Computed values

PBE+D3(BJ) run on VW₂NbS₈ (Pmm2, no. 25), +2% uniaxial strain along [100], other dimensions held (remark: doubtful) finished: maximum local spin moment = 0.853 Bohr magnetons
DFT (PBE) run on Fe₅CoSi₅ (C2/m, no. 12) finished: maximum local spin moment = 1.760 Bohr magnetons